Crystal	Space group	Theory	Result
H4Si6CO12	R-3m, #166	r2SCAN+rVV10	calculated band gap 6.41 eV
Cs2F6PdZn	Fm-3m, #225	r2SCAN+rVV10, Reuss's bound at 300 K	Reuss bulk modulus at 300 K by r2SCAN 75 GPa